First-principles data

SiC3 (space group R3m, no. 160) (-0.75% biaxial strain parallel to (0001)) was studied in MEAM (force field), where its cell volume per atom equals 7 Å³ per atom.